First-principles data

- RhTeBr (space group C2/m), 2D sheet, 3L: HISS+SOC electron affinity (EA) 4.21 eV
- IrAsTe (space group Pmn2₁), point defect V_As⁰, 24-atom simulation cell: DFT-PBEsol (remark: doubtful) cell spin magnetic moment 0.130 μ_B, largest local magnetic moment (spin contribution) 0.024 μ_B
- TiTa₂Mo₆ (space group P3̄1m): EAM (force field) mean atomic volume 16.3 A^3/atom
- MnTiF₆ (manganese fluorotitanate) (space group Fm3̄m), (001) surface, slab thickness = 11.9 Å: HISS E_vac − E_VBM 9.25 eV
- InGaSb₂ (space group Pmn2₁), (110) surface, slab thickness = 8.7 Å: r2SCAN+SOC (remark: doubtful: it includes the strain energy of another functional's geometry) γ_surf 0.60 J m-2
- Mn (elemental manganese) (space group Pm3̄n), (111) surface, slab thickness = 6.6 Å: DFT-PBEsol (remark: doubtful) γ_surf 3.20 J m-2
- corundum-type divanadium trioxide (space group R3̄c): DFT-PBEsol density of electronic states g(E) within roughly 0.2 eV on either side of the Fermi level 0.306 states/eV per atom, spin polarization near the Fermi level 22.50 %, largest local magnetic moment (spin contribution) 0.863 μ_B; vs experimental value: ordered moment 1.2 μB (for V)
- CsCl-type potassium fluoride, (110) surface, slab thickness = 9.0 Å: DFT-PBEsol γ_surf 0.32 J m-2
- UBiTe (space group P4/nmm): DFT-PBEsol mean atomic volume 28.1 A^3/atom
- BaSrPBr (space group R3m): PET-OMat-S+D3(BJ) (machine-learned potential) VRH shear modulus G 17.32 GPa, Young's modulus E in the Hill approximation 43.54 GPa, elastic constant C11 58.39 GPa, elastic constant C12 16.97 GPa, elastic constant C13 20.15 GPa, elastic constant C33 40.18 GPa
- TaV₂W₃ (space group P4/mmm), (101) surface, slab thickness = 11.8 Å: DFT-HSE06 computed E_gap 0.00 eV
- ReSeTe, 2D sheet: DFT-HSE06 electron affinity (EA) 3.62 eV
- NbOBr₂ (niobium oxydibromide) (space group C2), 2D sheet, 2L: HSE06+D3 energy of cleavage 0.18 J m-2
- Mg₂RuIn (space group P6₃/mmc): rMS-RPBEl density of electronic states g(E) within roughly 0.2 eV on either side of the Fermi level 0.548 states/eV per atom
- SnO (tin(II) oxide) (space group Pca2₁), 2D sheet, 2L: r2SCAN+rVV10 hole eff. mass (directional harmonic avg.) 2.251 m_0
- La₂Co₂PbGe₃Si₂ (space group C2): MACE-MPA-0 (machine-learned potential) VRH shear modulus G 42.26 GPa, Young's modulus E in the Hill approximation 109.4 GPa, maximum phonon frequency at Γ (simulation cell) 324.5 1/cm, enthalpy of mixing ΔH_mix from the I4mm end members LaCoGe₂Si and LaCoPb₂Si 45.98 meV atom⁻¹, Poisson's ratio νH in the Hill approximation 0.294, longitudinal sound velocity vl (polycrystalline) 4.404 km s⁻¹
- NiCuAl₃ (space group R3m), (112̄0) surface, slab thickness = 6.9 Å: HISS computed E_gap 0.00 eV
- CaMo₆Se₈ (space group R3̄): GFN1-xTB (tight binding) density of electronic states g(E) within roughly 0.4 eV on either side of the Fermi level 0.718 states/eV per atom
- Ti3MoCo2Si3 (space group Amm2): BEEF-vdW density of electronic states g(E) within roughly 0.4 eV on either side of the Fermi level 0.612 states/eV per atom
- TaNb₅C₆ (space group P3̄m1), point defect S_C (site 3 of 3), sublattice concentration 1/24: DFT-HSE06 density of electronic states g(E) within roughly 0.4 eV on either side of the Fermi level 0.255 states/eV per atom
- Y2IrNi (space group Amm2), (010) surface, 3.9 Å film: HSE12s (remark: doubtful: it includes the strain energy of another functional's geometry) γ_surf 1.30 J m-2
- LiScPdSn (space group F4̄3m), point defect Pb_Sn, sublattice concentration 1/8: DFT-r2SCAN substitution energy E_sub 0.65 eV
- Ba₂Ti₃Se₈ (space group C2/m), (110) surface, slab thickness = 19.8 Å: DFT-HSE06 computed E_gap 1.48 eV
- ZrIrSb (space group P4̄2m): DFT (LDA) formation energy -0.69 eV per atom